Computed values

(010)-oriented In2IrLa surface [Cmcm, No. 63], slab thickness = 15.3 Å / BEEF-vdW / electronic density of states near the Fermi level (within about 0.2 eV) 0.558 states/eV per atom
(100)-oriented AlZn2CaSi surface [I-4m2, No. 119], slab thickness = 4.0 Å / GGA-PBEsol (remark: doubtful) / electronic density of states near the Fermi level (within about 0.2 eV) 0.672 states/eV per atom
IrPt8 [I4/mmm] / GGA-PBEsol / electronic density of states near the Fermi level (within about 0.2 eV) 1.765 states/eV per atom
Fe4CoPt2Ni [P4mm], (110) surface, 3.8 Å film / r²SCAN / electronic density of states near the Fermi level (within about 0.2 eV) 0.711 states/eV per atom / spin polarization near the Fermi level -59.37 % / maximum spin magnetic moment on a single atom 3.389 μB
(11-20)-oriented Nb3ZrN4 surface [P-6m2, No. 187], slab thickness = 7.5 Å / HSE / electronic density of states near the Fermi level (within about 0.2 eV) 0.426 states/eV per atom
(110)-oriented Ir2ZrCa surface [P4/mmm, No. 123], slab thickness = 9.1 Å / r²SCAN+SOC (remark: doubtful) / electronic density of states near the Fermi level (within about 0.2 eV) 0.789 states/eV per atom
(100)-oriented Pd3Ta surface [Pmmn, No. 59], slab thickness = 11.3 Å / rMS-RPBEl / electronic density of states near the Fermi level (within about 0.2 eV) 0.516 states/eV per atom
MgHfZn2 [Fm-3m], (110) surface, 6.9 Å film / r²SCAN+SOC / electronic density of states near the Fermi level (within about 0.2 eV) 0.496 states/eV per atom
(100)-oriented Mn3Sr2As2O2 surface [I4/mmm, No. 139], slab thickness = 3.9 Å / vdW-DF (remark: doubtful) / electronic density of states near the Fermi level (within about 0.2 eV) 0.547 states/eV per atom
ordered Mg0.2Cd0.8O [I4/m, No. 87] / GGA-PBEsol / electronic density of states near the Fermi level (within about 0.2 eV) 0.128 states/eV per atom / Voigt–Reuss–Hill shear modulus 55.16 GPa / Hill Young's modulus EH 146.9 GPa / elastic stiffness coefficient c11 213.1 GPa / elastic stiffness coefficient c12 110.5 GPa / elastic stiffness coefficient c13 111.0 GPa
(110)-oriented Ga3AuRh surface [C2/m, No. 12], slab thickness = 13.1 Å / r²SCAN+D3(BJ) / electronic density of states near the Fermi level (within about 0.2 eV) 0.322 states/eV per atom
(110)-oriented CoRuTiGe surface [F-43m, No. 216], slab thickness = 4.2 Å / GGA-PBEsol / electronic density of states near the Fermi level (within about 0.2 eV) 0.641 states/eV per atom / maximum spin magnetic moment on a single atom 0.000 μB